When Fe on Hf's site in HfSiO4 in I41/amd (net spin 7 μB at charge +1 and 6 μB at charge 0, in a metastable form at charge +1) is calculated with HISS (remark: the spin is unsure), the total mass-weighted distortion ΔQ (+1/0) is 3.22 amu^½ Å and the peak atomic displacement for the +1/0 charge-state pair is 0.21 Å.